Simulation summary

[DD-RSH-CAM with spin-orbit coupling] HgICl in I2₁2₁2₁: calculated bandgap = 3.50 eV